Calculated properties

N12 predicts that the (10-10) surface of Ni2CuIn2 [P-3m1] (7.1 Å film) (remark: doubtful: it includes the strain energy of another functional's geometry) has a specific surface energy of 1.51 J/m2. DFT (PBEsol) predicts that the rhombohedral Ag2 Sr1 Zn1(11-20) surface [#166] (6.8-Å-thick slab) has a specific surface energy of 0.82 J/m2. HSE06 hybrid DFT gives the (100) surface of ZrNi2Si2 [I4/mmm] (11.2 Å film) (remark: doubtful: it includes the strain energy of another functional's geometry) a specific surface energy of 2.50 J/m2. HSE12s predicts that the tetragonal Ag1 Sr4(0 0 1) surface [#87] (8.1-Å-thick slab) (remark: doubtful: it includes the strain energy of another functional's geometry) has a specific surface energy of 0.42 J/m2. DFT-LDA gives the hexagonal Pd2 Sn3(0001) surface [#194] (19.5-Å-thick slab) a specific surface energy of 1.01 J/m2. MACE-MPA-0 (machine-learned potential) predicts that the cubic In1 Pd1 Pt1 Sc1(1 1 0) surface [#216] (9.2-Å-thick slab) has a specific surface energy of 1.01 J/m2. DFT (PBEsol) gives the rhombohedral La2 Sb1 Se1(11-20) surface [#166] (8.9-Å-thick slab) a specific surface energy of 1.00 J/m2. HSE06 hybrid DFT predicts that the tetragonal Al1 Ga1 In2 Te4(1 0 0) surface [#121] (8.3-Å-thick slab) has a specific surface energy of 0.12 J/m2. optB88-vdW gives the (0 1 0) surface of orthorhombic strontium trisulfide (SrS3) [#41] (12.1-Å-thick slab) (remark: doubtful: it includes the strain energy of another functional's geometry) a specific surface energy of 0.47 J/m2. PET-OMat-S (machine-learned potential) predicts that the hexagonal Al3 In2 Pd1 Y3(10-10) surface [#189] (18.5-Å-thick slab) has a specific surface energy of 0.97 J/m2. HSE12 gives the (001) surface of HfCrAl4 [Pmma] (13.1 Å film) (remark: doubtful: it includes the strain energy of another functional's geometry) a specific surface energy of 0.70 J/m2. PET-OMat-S (machine-learned potential) predicts that the monoclinic Hf2 N2 Ti1(0 0 1) surface [#12] (22.5-Å-thick slab) has a specific surface energy of 2.02 J/m2. PBEsol+SOC predicts that the tetragonal Co1 Cu2 Ru1(1 1 0) surface [#123] (3.5-Å-thick slab) has a specific surface energy of 2.20 J/m2. DFT (PBEsol) gives the rhombohedral Co4 Pd1(10-11) surface [#166] (4.4-Å-thick slab) a specific surface energy of 2.51 J/m2. SevenNet-l3i5 (machine-learned potential) gives the (11-20) surface of rhombohedral rubidium hexafluorobromate (RbBrF6) [#166] (11.7-Å-thick slab) a specific surface energy of 0.04 J/m2. DFT-LDA gives the (100) surface of La4Sn2O [I4/mmm] (9.6 Å film) (remark: doubtful: it includes the strain energy of another functional's geometry) a specific surface energy of 0.99 J/m2. In experiments on Al2O3 (phase not stated), the mean surface energy is 0.9 J/m². optB88-vdW predicts that the (100) surface of Al2O3 [Cmc21] (19.4 Å film) (remark: doubtful: it includes the strain energy of another functional's geometry) has a specific surface energy of 2.26 J/m2. HISS+SOC predicts that the tetragonal Ba1 F1 Mg1 P1(1 0 1) surface [#129] (7.8-Å-thick slab) (remark: doubtful: it includes the strain energy of another functional's geometry) has a specific surface energy of 0.74 J/m2. PET-OMat-S (machine-learned potential) predicts that the trigonal Mn1 Ni1 Se2(10-10) surface [#164] (9.4-Å-thick slab) has a specific surface energy of 0.44 J/m2. PET-OMat-S (machine-learned potential) gives the cubic Fe1 Ir1 Ru1 Si1(1 1 0) surface [#216] (4.2-Å-thick slab) a specific surface energy of 1.85 J/m2. DFT (PBEsol) gives the (001) surface of CrB-type SrGe [Cmcm] (6.2 Å film) a specific surface energy of 0.77 J/m2. r2SCAN meta-GGA predicts that the orthorhombic Ag1 Ba1 S2 Sc1 Se1(1 1 0) surface [#63] (7.7-Å-thick slab) has a specific surface energy of 0.45 J/m2. HISS gives the trigonal F6 Ga1 In1 Mn1(11-20) surface [#149] (10.9-Å-thick slab) (remark: doubtful: it includes the strain energy of another functional's geometry) a specific surface energy of 0.33 J/m2. HSEsol gives the monoclinic Co1 Ni5 Rh4(1 0 0) surface [#12] (12.8-Å-thick slab) (remark: doubtful: it includes the strain energy of another functional's geometry) a specific surface energy of 2.10 J/m2.